Computed values

protonolysis reaction IrClF5(g) + HCl(g) → IrCl2F4(g) + HF(g) by ωB97X-D3(BJ) => new Ir–Cl bond length in the first product 2.20 Å, first-product Mayer bond order for the newly created Ir–Cl bond 1.14, Hirshfeld atomic charge of iridium in product 1 0.71 e, r(H–F) for the bond formed in the second product 0.93 Å, Mayer bond order (MBO) of the newly formed H–F bond in the second product 0.97